First-principles data

Q: What does HSE06 give for Y5NS5 (space group C2/m, No. 12)?
A: The computed band-gap energy is 0.0 eV.

Q: What does HSE06 give for NaMgAsO4 (space group Pnma)?
A: The computed band-gap energy is 5.6 eV.

Task: estimate the HSE06 result for Li8SbS6 (space group R-3, No. 148).
Answer: computed band-gap energy 0.6 eV

Q: What does HSE06 give for CsRhNpS3 (space group P21/m)?
A: The computed band-gap energy is 0.0 eV.

Task: estimate the HSE06 result for Zn2MnSe3 (space group Cc).
Answer: computed band-gap energy 2.7 eV

Task: estimate the HSE06 result for HoZn3P3 (space group P63/mmc, No. 194) (remark: 4f levels left out).
Answer: computed band-gap energy 0.8 eV

Q: What does HSE06 give for ordered Cs1.5K0.5AuAs (space group Pm, No. 6)?
A: The computed band-gap energy is 1.4 eV.

Q: What does r²SCAN give for ScTaFeCo (space group P4mm)?
A: The computed band-gap energy is 0.0 eV.